First-principles data

We ran r2SCAN+rVV10 on a single Si adatom on θ-TaN(0001), with a full layer of NH in the places of the next N (remark: not checked against measurements; the program warned about an electronic state; the slab's magnetism may be an artefact; an idealized termination) and found that its adatom adsorption energy, E_ads = E(slab+atom) − E(slab) − E(atom) is -4.726 eV.

When an isolated Ru adatom on W(110) with 25% Cu in the top layer is calculated with r2SCAN+rVV10 (remark: this method missed its lab check on metal adatoms; the added element's arrangement is assumed), the adatom adsorption energy, E_ads = E(slab+atom) − E(slab) − E(atom) is -6.669 eV.

When an isolated Cu adatom on a monolayer of Ni grown pseudomorphically on Cu(100) is calculated with RPBE (remark: the same calculation in r2SCAN+rVV10 missed its lab check on metal adatoms; the added element's arrangement is assumed), the adatom adsorption energy, E_ads = E(slab+atom) − E(slab) − E(atom) is -2.909 eV.

We ran PBEsol on a single Ti adatom on Ag(111) (remark: the same calculation in r2SCAN+rVV10 missed its lab check on metal adatoms) and found that its adatom adsorption energy, E_ads = E(slab+atom) − E(slab) − E(atom) is -3.087 eV.

We ran PBEsol on a single Mo atom adsorbed on the Ru(0001) surface at 1/4 ML N coverage (remark: the same calculation in r2SCAN+rVV10 missed its lab check on metal adatoms; the added element's arrangement is assumed) and found that its adatom adsorption energy, E_ads = E(slab+atom) − E(slab) − E(atom) is -5.637 eV.

We ran PBEsol on a single Cu adatom on clean MgO(100) (remark: the same calculation in r2SCAN+rVV10 missed its lab check on metal adatoms) and found that its adatom adsorption energy, E_ads = E(slab+atom) − E(slab) − E(atom) is -1.227 eV.

We ran RPBE on one adsorbed Mn atom on an Mo(110) substrate (remark: the same calculation in r2SCAN+rVV10 missed its lab check on metal adatoms) and found that its adatom adsorption energy, E_ads = E(slab+atom) − E(slab) − E(atom) is -2.840 eV.

We ran PBEsol on a single Cu adatom on Ir(111) with a quarter monolayer of S (remark: the same calculation in r2SCAN+rVV10 missed its lab check on metal adatoms; the added element's arrangement is assumed) and found that its adatom adsorption energy, E_ads = E(slab+atom) − E(slab) − E(atom) is -3.232 eV.

We ran HSE06+D3(BJ)//r2SCAN+rVV10 on a single Ru adatom on monolayer MoS2 under 3% of biaxial tension (remark: the same calculation in r2SCAN+rVV10 missed its lab check on metal adatoms) and found that its adatom adsorption energy, E_ads = E(slab+atom) − E(slab) − E(atom) is -2.871 eV.

When an isolated Ir adatom on Cl-terminated Si(100)-(2×1) (one Cl per dimer atom) is calculated with PBEsol (remark: the same calculation in r2SCAN+rVV10 missed its lab check on metal adatoms; the adatom is metastable, as it's lower once it enters or rearranges the surface; it lies within the top layers, so is no ordinary adatom), the adatom adsorption energy, E_ads = E(slab+atom) − E(slab) − E(atom) is -6.884 eV.

When a single Rh adatom on Rh(111) with Sn in a quarter of its top layer is calculated with PBEsol (remark: the same calculation in r2SCAN+rVV10 missed its lab check on metal adatoms; the added element's arrangement is assumed), the adatom adsorption energy, E_ads = E(slab+atom) − E(slab) − E(atom) is -4.727 eV.

We ran rev-vdW-DF2 on an isolated silicon atom adsorbed on the graphene basal plane (remark: not checked against measurements) and found that its adatom adsorption energy, E_ads = E(slab+atom) − E(slab) − E(atom) is -0.674 eV.

When an isolated Mo adatom on Co(0001) with 25% Pd in the top layer is calculated with RPBE (remark: the same calculation in r2SCAN+rVV10 missed its lab check on metal adatoms; functionals disagree on its spin; the added element's arrangement is assumed), the adatom adsorption energy, E_ads = E(slab+atom) − E(slab) − E(atom) is -3.560 eV.

When a single H adatom on bare rutile TiO2(110) is calculated with r2SCAN+rVV10 (remark: not checked against measurements; may depend on the cell and k-mesh; depends on the slab's thickness), the adatom adsorption energy, E_ads = E(slab+atom) − E(slab) − E(atom) is -2.681 eV.